Q: What does r²SCAN+rVV10 give for Mo/Ta(100) (single adatom)?
A: The d_min(adatom–Ta) at the saddle point of the lowest-energy hopping path is 2.32 Å, the height above the topmost atom of the clean surface at the saddle point of the lowest-barrier hop is 1.08 Å, the Bader charge at the transition state for the most favourable hop is -0.63 e and the Hirshfeld spin moment (absolute value) of the diffusing adatom at the top of the lowest hopping barrier is 0.33 μ_B.